1. Zn4SeS3 in P-43m, interstitial Ti, an ordered alloy: r2SCAN with HSE06 band edges (remark: a lower state may be missing; less sure for a partly filled d or f shell; the host's gap may be too narrow) (2+/+) double donor level above the valence band 1.71 eV, (2+/+) double donor level below the conduction band 1.32 eV
2. RP-structured Ca4Zr3O10, (001) film at +2% biaxial strain, space group Pc, the ideal Ruddlesden-Popper cell's axes a ≤ b, single domain at 0 K and fixed strain: DFT (LDA) (remark: not checked against measurements; the Ruddlesden-Popper cell can't hold tilts that may lower it) smallest principal static dielectric constant ε_s,min 22.2, second-largest principal static dielectric constant 30.3, largest principal static dielectric constant 31.1
3. Li grain-boundary diffusion in fcc Rh along the Σ5 (310)[001] symmetric tilt boundary: DFT (PBEsol) (remark: the same calculation in r2SCAN missed its lab check; may depend on the cell's width) energy barrier for Li interstitial or interstitialcy migration along [001] 1.70 eV, energy barrier for Li interstitial or interstitialcy migration along [1-30] 1.28 eV
4. a-In–Ga–Zn–O with cation ratio In:Ga:Zn = 4:2:3, In atom (with a share of the trapped electrons; neighbours O at 2.08, 2.15 and 2.16 Å; nearest metal In at 2.83 Å; 4.87 Å from the defect) at interstitial H (charge -1; as a hydroxyl; nearest metals Zn at 2.4 Å, In at 2.7 Å, In at 2.8 Å, In at 2.8 Å and Ga at 3.4 Å): DFT (r2SCAN) (remark: not checked against measurements; a learned potential made the glass; it may ionize in a larger cell; metals trap two of the electrons, and in HSE06 such forms are almost never as stable as charge +1; includes a lasting rearrangement of the glass; without the cell's charged background, about 0.2 eV higher per unit of positive charge; with the core hole its sign may differ) In 1s XPS binding energy shift (initial-state approximation) referenced to the mean of all In sites in the defect-free film 0.14 eV, initial-state indium 1s core-electron binding energy minus that of the same atom without the defect 0.00 eV
5. magnesium aluminate spinel, point defect W_i, μ_i = μ_i(pure element) for every species: hybrid DFT (HSE06) (remark: a lower state may be missing; a hybrid suits this metal reservoir poorly; not checked against measurements) formation energy (charge 0, Fermi level at VBM) 12.88 eV, formation energy (charge -1, Fermi level at VBM) 19.28 eV, formation energy (charge -2, Fermi level at VBM) 26.02 eV, formation energy (charge -3, Fermi level at VBM) 33.20 eV
6. gaseous SiCpH2⁻, singlet, anion of: (cyclopentadienyl)dihydridosilicon: ωB97X-D3(BJ) zero-point vibrational energy 2.651 eV
7. a-In–Ga–Zn–O with cation ratio In:Ga:Zn = 2:1:3, O atom (neighbours Ga at 1.85 Å (which has 4 O), Ga at 1.86 Å (5 O), Zn at 1.91 Å (4 O)), quenched sample no. 1, free of defects, convolved with a 1 eV broadening function, energies calibrated on the observed peak of ZnO: r2SCAN with a full core hole (remark: not checked against measurements; a learned potential made the glass) absolute height of the 1st of 4 peaks in the oxygen K-edge absorption spectrum 1.27 Mb, O K-edge XANES peak height (absolute cross section, 2nd of 4 peaks) 0.77 Mb, oxygen K-edge X-ray absorption cross section at peak 3 of 4 0.65 Mb, O K-edge XAS peak cross-section (peak 4 of 4) 0.46 Mb
8. HfO2 in Pca21, Ti on Hf's site next to Zr on Hf's site, charge -1, spin 1/2, about C1 symmetry, nucleus: O with 1 Ti at 2.03 Å, 1 Hf at 2.11 Å and 1 Zr at 2.11 Å, 2.03 Å from the atom with the most spin: hybrid DFT (HSE06) (remark: the electron may be partly the host's own) oxygen-17 hyperfine interaction tensor eigenvalue closest to zero 0.54 MHz, intermediate-magnitude principal value of the ¹⁷O hyperfine tensor 5.11 MHz, largest-magnitude principal value of the ¹⁷O hyperfine tensor 5.79 MHz, core-polarization contribution to the ¹⁷O isotropic hyperfine coupling constant -0.28 MHz
9. iridium in Fm-3m, brittle cleavage on a (111) plane containing an interstitial oxygen layer, oxygen sheet concentration 3.91/nm², equivalent to 1 in every 4 primitive planar cells, neutral supercell, split at an interlayer distance of 2.22 Å: RPBE on rescaled r2SCAN geometries (remark: not checked against measurements) rigid ΔW_sep per O atom (doped minus pure crystal) -2.90 eV, rigid-block cohesive strength estimated at the separation of maximum traction in r2SCAN 24.6 GPa, relative shift of the maximum traction from the pure-crystal value, estimated at the opening of maximum traction in r2SCAN -34.0 %
10. an α-In2Se3-type monolayer of Ga2Se3, in a form with both metals fourfold, on the polar form's lattice: r2SCAN+rVV10 (remark: not checked against measurements) energy measured from that of the polar configuration 35.32 meV per 5-atom cell
11. silicon, (Se_Si–Au_Si) defect complex, charge +1, spin 1, about C3v symmetry, nucleus: Si with 4 Si at 2.33 to 2.36 Å, 3.74 Å from the atom with the most spin, mean of 3 alike: PBEsol on HSE06 geometries (remark: the ground state is unsure; the isotropic part lacks core polarization) isotropic HFCC of ²⁹Si 1.73 MHz, anisotropic HF interaction constant b for ²⁹Si (defined by A∥ = a + 2b) -0.56 MHz
12. aqueous conversion of [Sr(NH2OH)(OH)(H2O)6]⁺ (dodecahedral, singlet, ligand bound by 1 amine N, protonated at O on N) to [Sr(NH2O)(H2O)7]⁺ (dodecahedral, singlet, ligand bound by 1 O on N), balanced by liquid water; ligand, in any protonation state: hydroxylamine: PBE0-D3(BJ)/SMD//B3LYP-D4 with no outer waters (remark: not checked against measurements) change in standard Gibbs free energy at 25 °C 8.0 kJ mol⁻¹
13. ditungsten carbide in P-31m, Fe impurity, chemical potentials bounded by the elemental phases or spontaneous vacancy formation, competing compounds not considered: RPBE on r2SCAN geometries (remark: not checked against measurements) activation energy for interstitial diffusion at equilibrium under W-rich conditions, referenced to the most stable site 4.37 eV, activation energy for interstitial diffusion at equilibrium under C-rich conditions, referenced to the most stable site 4.42 eV
14. In-Ga-O in the amorphous phase (In:Ga at. ratio 1:1), In atom (bonded to 6 O; 3.44 Å from the defect) at an O vacancy with one H 3.0 Å away (charge +1; as H on metal; the missing O was bonded to 2 In and 2 Ga; the metals nearest to the vacant site are In at 2.2 Å, Ga at 2.4 Å, Ga at 2.4 Å, In at 2.8 Å and Ga at 3.4 Å): LAK on r2SCAN geometries (remark: such values missed their lab check, which had only other elements; a learned potential made the glass) ¹¹⁵In NQCC (C_Q) 178 MHz
15. elementary step cyclo[C(CH3)(SiI3)CHCHCHCH]* → cyclo[C(CH3)(SiI2)CHCHCHCH]* + I* on ZrSi2(021) with Si termination (lattice setting c < a < b): RPBE//rev-vdW-DF2 apparent activation energy relative to the gas-phase reactant 0.92 eV
16. cadmium telluride, (P_Te–In_Cd) defect complex, charge 0, atom: In with 1 P at 2.51 Å and 3 Te at 2.87 Å, part of the defect: HSE06 ΔSCF on r2SCAN geometries (remark: such values missed their lab check, which had only other elements) In 3d core-level binding energy shift relative to substitutional In on the Cd site in charge state +1 -0.55 eV